1. Zr5Te4 (I4/m), (101) surface, 3.6 Å film: PBEsol density of states N(E) averaged over approximately E$_F$ ± 0.2 eV 0.980 states/eV per atom
2. Hf2 S3 Se3 Zr1 (R3): rev-vdW-DF2 direction-averaged hole mass m$_h$ (harmonic mean) 0.287 m_e
3. lacunar spinel V$_4$GaSe$_8$ (F$\bar{4}$3m), (0 0 1) surface plane, thickness t = 15.1 Å: MACE-MPA-0 (machine-learned potential) E$_{surf}$ 0.23 J/m2
4. Al6 Pd1 Sr2 Zn1 (R$\bar{3}$), In replacing Al, substituted fraction x = 1/24: AM05 (remark: doubtful: it includes the strain energy of another functional's geometry) substitution energy 0.22 eV
5. Zr3Fe2Cu, (110) film, about 9 Å thick: r2SCAN work function 4.02 eV
6. Al1 Fe1 (Imma), (0 0 1) surface plane, thickness t = 8.2 Å: r2SCAN E$_{surf}$ 1.69 J/m2
7. Al1 C2 Hf1 (P4/mmm), Sn replacing Al, substituted fraction x = 1/8: r2SCAN substitution energy 1.62 eV
8. In1 Sn2 Y2 (P4/mbm), neutral missing Sn atom, 30 atoms per supercell: r2SCAN mean outward NN displacement Δr around the defect -0.101 Å, largest atomic shift in the host crystal 0.226 Å